Computed values

Within r2SCAN meta-GGA, In substituting for Pt in PtTe2 (P-3m1) (1 in 9) is found to have a lattice constant a of 4.045 Å and a mean distance from the doped site to its 6 nearest neighbours of 2.902 Å.
Within HSE06 hybrid DFT, Si-site Pd in davemaoite (CaSiO3) (Pm-3m) (25% Pd) is found to have a calculated widest gap near the Fermi level of 3.705 eV and a calculated gap between filled and empty levels of 2.765 eV.